First-principles data

With PBEsol, we obtain for tetragonal TaRh (No. 129) an electronic DOS in a window of about ±0.4 eV centered on the Fermi energy of 0.844 states/eV per atom.
With r²SCAN, we obtain for a neutral Co vacancy (V_Co) (next to 5 Fe and 3 Ge) in trigonal Fe2Co3Ge (No. 164) (36-atom supercell) (remark: doubtful) an electronic DOS in a window of about ±0.4 eV centered on the Fermi energy of 0.261 states/eV per atom and a spin polarization near the Fermi level of 10.31 %.
With HSE06, we obtain for a neutral P vacancy (V_P) (5-fold site) in tetragonal Ca2Ir4ZnP3 (No. 115) (30-atom supercell) an electronic DOS in a window of about ±0.4 eV centered on the Fermi energy of 0.254 states/eV per atom.
With PBEsol+SOC, we obtain for substitutional Ga on the Si site (Ga_Si) in hexagonal Co3Si (No. 194) (substituted fraction x = 1/6) an electronic DOS in a window of about ±0.4 eV centered on the Fermi energy of 1.365 states/eV per atom, a total magnetic moment per cell of 18.64 μB, a maximum local spin moment of 1.085 μB and a maximum absolute local orbital moment of 0.048 μB.